{"formula": "amorphous InGaZnO4 with 6.9 OH per nm²", "case": "C atom (in C2H6Si; bonded to 3 H and Si; C-Si 1.88 Å) of the adsorbed product of the step O-H* + O-SiMe2(NMe2)* → (O)2SiMe2* + HNMe2 (earlier: SiMe2(NMe2)2 binds at O-H and loses NMe2 as HNMe2), coverage 0.86 per nm²", "xc": "r²SCAN on r²SCAN+rVV10 geometries", "remark": "one small patch, and a learned potential made the glass; the surface is metastable, as it has a lower form; the product may have lower forms", "net Bader charge of the carbon atom in the ground state [e]": -0.72, "net Bader charge of the core-ionized carbon atom, core-hole charge included [e]": -1.40, "Bader electron gain ΔN of the adsorbate in response to core ionization (overestimates the transferred charge)": 0.13}
{"formula": "α-cristobalite SiO2(101) surface with 4.9 single silanol groups per nm²", "case": "band of the bend of OH bonded to Hf and Si (mixed with the Si-O stretch of O bonded to Hf and Si; 2 modes per cell) at the reacting site after the step O-HfCl3* + NH3 → O-HfCl2(NH2)* + HCl (earlier: HfCl4 binds at O-H and loses Cl as HCl), cell area 1.6 nm²", "xc": "PBEsol", "remark": "not checked against measurements; the product may have lower forms; rough, from few k-points", "IR intensity per cell summed over both in-plane directions [km/mol]": 440}
{"formula": "elemental silicon (Si)", "case": "bismuth–nitrogen defect pair (Bi_Si–N_i), charge +2, Cs symmetry, local vibrational mode: the 3rd highest of 3, mostly of atoms other than the defect's N", "xc": "r²SCAN", "harmonic wavenumber [cm-1]": 535, "harmonic wavenumber for a supercell of 64 lattice sites with single-k-point sampling [cm-1]": 544, "localised-mode wavenumber in the harmonic approximation for ¹⁵N rather than ¹⁴N on the defect's N site [cm-1]": 534}
{"formula": "reaction Ru(PF3)* → Ru* + PF3* on Ru(0001) precovered with 5.9 CO per nm²", "case": "surface cell area 1.02 nm²", "xc": "harmonic transition-state theory on optB88-vdW//rev-vdW-DF2", "remark": "the same calculation in rev-vdW-DF2 missed its lab check on clean surfaces' barriers", "base-10 logarithm of the forward reaction rate constant in s⁻¹ at 200 °C": 8.8, "base-10 logarithm of the forward reaction rate constant in s⁻¹ at 300 °C": 9.4, "base-10 logarithm of the forward reaction rate constant in s⁻¹ at 400 °C": 9.8, "log10 of the backward rate constant in site⁻¹ s⁻¹ at 300 °C and unit coverages": 7.7}
{"formula": "the reaction BO* → B* + O* on Mo(321)", "xc": "harmonic transition-state theory on rev-vdW-DF2", "remark": "this method missed its lab check on barriers", "base-10 logarithm of the forward reaction rate constant in s⁻¹ at 200 °C": 3.7, "base-10 logarithm of the forward reaction rate constant in s⁻¹ at 300 °C": 5.2, "base-10 logarithm of the forward reaction rate constant in s⁻¹ at 400 °C": 6.4, "log10 of the backward rate constant in site⁻¹ s⁻¹ at 300 °C and unit coverages": 5.9}
{"formula": "HCl on chlorinated monoclinic HfO2(-111) with 2.3 terminal and 6.9 bridging Cl per nm²", "case": "associative (non-dissociative) adsorption at 0.76 nm⁻²", "xc": "r²SCAN+rVV10", "net atoms-in-molecules (Bader) charge on the adsorbate [e]": -0.02, "adsorption-induced vacuum level shift [eV]": 0.20}
{"formula": "In2O3(111) (bixbyite, Ia-3, clean surface)", "case": "etch step CH3Cl(g) → CH3 (on 1 O) + Cl (on 2 In) (CH3Cl breaking its C-Cl bond), 1.78 nm² surface cell", "xc": "rev-vdW-DF2//r²SCAN+rVV10", "remark": "not checked against measurements", "energy barrier from the adsorbed reactants to the transition state [eV]": 1.51, "barrier height relative to the separated reactants [eV]": 0.80, "reverse barrier [eV]": 2.55}
{"formula": "amorphous ternary oxide containing indium and gallium in a mole ratio of 1 to 1", "case": "O atom (bonded to 1 In and 2 Ga; 3.74 Å from the defect) at interstitial H (charge -1; as H on metal; nearest metals Ga at 1.6 Å, In at 1.8 Å, Ga at 3.3 Å, In at 3.3 Å and In at 3.5 Å)", "xc": "LAK on r²SCAN geometries", "remark": "such values missed their lab check; a learned potential made the glass; usually not the lowest form at this charge; includes a lasting rearrangement of the glass", "C_Q(¹⁷O) [MHz]": 5.34}
{"formula": "perovskite-type SrTiO3 in which zirconium replaces 3 of the titanium atoms in 8 formula units", "case": "SQS, no configurational averaging, zero stress, space group: P1, pseudocubic axes: a ≤ b ≤ c", "xc": "LDA", "remark": "not checked against measurements", "lattice constant a [Å]": 3.923, "length of lattice vector b [Å]": 3.925, "cell length c [Å]": 3.952, "V_cell/Z [Å^3]": 60.86, "average M–X–M angle between connected octahedra [deg]": 163.3, "max. cell-angle deviation from 90° [deg]": 0.2}
{"formula": "β-Si3N4(0001) covered with NH2 (6.0 nm⁻²) and NH (6.0 nm⁻²)", "case": "band of the Si-N stretch of NH2 bonded to Si (mixed with the motion of the slab's own bonds; 2 modes per cell) at the reacting site before the step N-H* + SiMe2(NMe2)2 → N-SiMe(NMe2)2* + CH4, cell area 1.5 nm²", "xc": "r²SCAN+rVV10", "average length of the bonds undergoing the stretching vibration [Å]": 1.728, "Cartesian IFC between the bonded atoms in the bond direction [eV/Å²]": 20.2, "band composition (share of the assigned motion) [%]": 69}
{"formula": "amorphous In-Zn oxide (In:Zn = 2:1)", "case": "O atom (bonded to 3 In at 2.01 to 2.37 Å), defect-free, quenched sample 1", "xc": "r²SCAN", "remark": "such values missed their lab check; a learned potential made the glass", "C_Q(¹⁷O) [MHz]": 4.99, "electric field gradient asymmetry parameter": 0.32}
{"formula": "SiI2N(C(CH3)(NCH3))(CH3) adsorbed on Ni/Si-terminated NiSi(111)", "xc": "rev-vdW-DF2", "remark": "this method missed its lab check; some starts fell apart, so it may be short-lived", "formation energy against CH4(g), NH3(g), SiH4(g), HI(g) and H2(g) [eV]": -0.08}